First-principles data

Crystal; Symmetry; System; Method; Remark; VBM depth below vacuum [eV]
ordered Zr0.5Ti0.5Se0.5S2.5; Pm; two-dimensional structure, layer number N = 1; DFT-HSE06; doubtful; 6.30